Simulation summary

unsupported (101) nanosheet comprising 6 cationic layers of t-HfO$_2$ (P42/nmc), indexed on a 3.6 × 3.6 × 5.2 Å cell, with 2 H2O taken up on each face, doped with 1 Si for Hf per 45 Å² cell, dopants in the outermost cation layer at the face with the lower vacuum level before doping by one-shot HSE06 on r2SCAN+rVV10 orbitals and geometries (remark: the same calculation in r2SCAN+rVV10 missed its lab check; includes the doped film's leaving its phase) -> energy change on moving Si from the middle of the film to this site (negative if favorable) -0.950 eV per Si